Task: estimate the WC result for silicon-site bismuth (Bi_Si) (next to 6 Pt and 3 Zr) in Zr3Pt4Si4 [C2/m] (1/12 substitution).
Answer: density of states within about 0.4 eV of the Fermi energy 0.397 states/eV per atom

Q: What does r²SCAN give for a neutral rubidium vacancy (V_Rb) (next to 6 O and 3 Pt) in Rb2PdPtO4 [Pm] (32-site supercell) (remark: doubtful: the average over energy may be far from the value at the Fermi level itself, and can even change the other way)?
A: The density of states within about 0.4 eV of the Fermi energy is 0.749 states/eV per atom.

Q: What does GGA-PBEsol give for gallium-site germanium (Ge_Ga) in La2Ag3GaAl4 [P-4m2] (1/4 substitution)?
A: The density of states within about 0.4 eV of the Fermi energy is 0.466 states/eV per atom.

Q: What does r²SCAN give for niobium-site silver (Ag_Nb) in Nb4N5 [I4/m] (1/16 substitution)?
A: The density of states within about 0.4 eV of the Fermi energy is 0.176 states/eV per atom.

Q: What does HSE give for a neutral vanadium antisite on the tantalum site in V2NbTa2C5 [R-3m] (40-site supercell) (remark: doubtful: the cells may differ in a second way, such as a distortion that only some of them made, so their differences needn't come from the stated change)?
A: The density of states within about 0.4 eV of the Fermi energy is 0.308 states/eV per atom.

Task: estimate the GGA-PBEsol result for ZrRuP [P31m].
Answer: density of states within about 0.4 eV of the Fermi energy 0.518 states/eV per atom

Task: estimate the r²SCAN+rVV10 result for vanadium-site chromium (Cr_V) in B2 VRu [Pm-3m] (1/16 substitution) (remark: doubtful: the cells may be in different spin or electronic states, so their differences needn't come from the stated change).
Answer: density of states within about 0.4 eV of the Fermi energy 0.960 states/eV per atom, spin polarisation in the vicinity of the Fermi level 54.85 % and net μ_spin per cell 14.11 Bohr magnetons

Task: estimate the LDA result for D019 Mg3Y.
Answer: density of states within about 0.4 eV of the Fermi energy 0.793 states/eV per atom

Q: What does HISS give for La substituting for Sr in Sr4BiP2 [I-42d] (1 in 16)?
A: The density of states within about 0.4 eV of the Fermi energy is 0.534 states/eV per atom.

Task: estimate the r²SCAN+rVV10 result for platinum-site silver (Ag_Pt) in RuPt2Al4 [R-3m] (1/8 substitution) (remark: doubtful).
Answer: density of states within about 0.4 eV of the Fermi energy 0.211 states/eV per atom

Task: estimate the r²SCAN+D3(BJ) result for Y4C2Te [P21/m].
Answer: density of states within about 0.4 eV of the Fermi energy 0.463 states/eV per atom

Task: estimate the HSE result for a neutral Hf vacancy in HfN [P63/mmc] (36-atom cell).
Answer: density of states within about 0.4 eV of the Fermi energy 0.190 states/eV per atom

Q: What does HSE give for gold-site cadmium (Cd_Au) in Sc4Ir2Au [R-3m] (1/4 substitution)?
A: The density of states within about 0.4 eV of the Fermi energy is 0.456 states/eV per atom.

Q: What does v2-sregTM give for Sr3CaFe4O12 [Amm2]?
A: The density of states within about 0.4 eV of the Fermi energy is 0.230 states/eV per atom, the spin polarisation in the vicinity of the Fermi level is -26.75 % and the highest spin magnetic moment among all atomic sites is 3.000 Bohr magnetons.

Task: estimate the r²SCAN+SOC result for the neutral boron interstitial (B_i) in Zr4Zn3Al [P4/mmm] (32-site supercell).
Answer: density of states within about 0.4 eV of the Fermi energy 0.601 states/eV per atom

Q: What does mBEEF give for vanadium-site hafnium (Hf_V) in V6WSi [Pm-3] (1/24 substitution)?
A: The density of states within about 0.4 eV of the Fermi energy is 0.940 states/eV per atom.

Task: estimate the GGA-PBEsol result for a neutral silver vacancy (V_Ag) in RuAgCuO4 [Imma] (28-site supercell).
Answer: density of states within about 0.4 eV of the Fermi energy 0.592 states/eV per atom, net μ_spin per cell 0.001 Bohr magnetons, highest spin magnetic moment among all atomic sites 0.001 Bohr magnetons and spin polarisation in the vicinity of the Fermi level -0.03 %

Task: estimate the HSE result for a neutral Au vacancy (next to 6 Au and 8 Zn) in NiAu4Zn3 [P4/mmm] (32-atom cell).
Answer: density of states within about 0.4 eV of the Fermi energy 0.290 states/eV per atom

Task: estimate the rev-vdW-DF2 result for the neutral carbon interstitial (C_i) in Y8SbTe4Se3 [R-3m] (32-site supercell).
Answer: density of states within about 0.4 eV of the Fermi energy 0.378 states/eV per atom

Q: What does r²SCAN give for a neutral tantalum vacancy (V_Ta) in TaRu2Rh [P4/mmm] (32-site supercell)?
A: The density of states within about 0.4 eV of the Fermi energy is 1.011 states/eV per atom.

Q: What does OFR2 give for aluminum-site gallium (Ga_Al) (next to 2 Al and 6 Au) in La2Au7Al3 [P2/m] (1/6 substitution)?
A: The density of states within about 0.4 eV of the Fermi energy is 0.455 states/eV per atom.

Task: estimate the LDA result for titanium-site indium (In_Ti) (3-fold site) in ordered TiMoS3.5Te0.5 [P3m1] (1/8 substitution).
Answer: density of states within about 0.4 eV of the Fermi energy 0.323 states/eV per atom, spin polarisation in the vicinity of the Fermi level 2.40 %, net μ_spin per cell 1.149 Bohr magnetons and highest spin magnetic moment among all atomic sites 0.322 Bohr magnetons

Q: What does HSE give for Hf6MnZn5 [Immm]?
A: The density of states within about 0.4 eV of the Fermi energy is 0.329 states/eV per atom.

Task: estimate the HISS result for CaNbGe [I4/mmm].
Answer: density of states within about 0.4 eV of the Fermi energy 0.471 states/eV per atom